C₁₂H₁₀Br₂CdN₂O₄ in P1̄
functional: LDA
remark: doubtful
electron effective mass: 5.67 m_0

Hf₃Ni₂P₄Pd₂ in Pm
functional: SCAN+rVV10
remark: doubtful: it includes the strain energy of another functional's geometry
ΔEf: -1.03 eV/atom

ordered KTa₀.₅Nb₀.₅O₃ in Cm
functional: PBEsol
low-frequency dielectric constant: 100.3
experimental value: KTa0.5Nb0.5O3 (alloy): static permittivity = 290 (at 12.5 GHz, 350 nm film on R-plane sapphire, resonant cavity)

Gd2C in R-3m, -3% uniaxial strain along [0001]
functional: HSE06
density of states within about 0.2 eV of the Fermi energy: 0.314 states/eV per atom
degree of spin polarisation around EF: 3.91 %
maximum spin magnetic moment on a single atom: 7.185 μB
E_strain: 4.160 meV/atom
uniaxial stress (tension positive): -2.144 GPa

S₄VW in Cm
functional: RPA@r2SCAN
ΔEf: -0.99 eV/atom

HfO₃Pb in Amm2
functional: WC
electron effective mass: 0.32 m_0

In₂NiS₄ in I4̄
functional: HSE06
maximum spin magnetic moment on a single atom: 1.482 μB

Ga₂NSc₆ in Fm3̄m
functional: HSE06
theoretical VBM–CBM gap: 0.00 eV

ordered Mo₀.₅W₀.₅IrCo₂ in Amm2
functional: mBEEF
remark: doubtful: it includes the strain energy of another functional's geometry
ΔEf: -0.13 eV/atom

MnPt5 in Amm2
functional: HSE06
theoretical VBM–CBM gap: 0.00 eV

NbS₈SnTi₂ in P2/m, in the unit cell of Hf₂NbSnS₈
functional: r2SCAN+D3(BJ)
mean nearest-neighbor separation: 2.464 Å
average of the 6 shortest interatomic distances from the Ti site: 2.467 Å

CdO₃Zn₂ in Cmc2₁
functional: PBEsol
ΔEf: -1.33 eV/atom

Pb₃Si₂Sn₅ in Imm2, -3% (010) biaxial strain
functional: r2SCAN
atomic volume: 32.6 Å³ per atom

Al₂CNOSc in R3̄m
functional: r2SCAN
theoretical smallest direct gap: 0.949 eV

Ga₅H₉ in I4mm, under 1 GPa pressure
functional: rev-vdW-DF2
photon energy at which the absorption coefficient reaches 10 μm⁻¹: 2.498 eV
589 nm reflectivity: 22.56 %
589 nm refractive index: 2.808
589 nm extinction coefficient: 0.061
193 nm refractive index: 1.814
193 nm extinction coefficient: 1.548

NaCl-type SnTe
functional: LDA
ΔEf: -0.25 eV/atom
experimental value: formation enthalpy = -60.7 kJ/mol (298 K)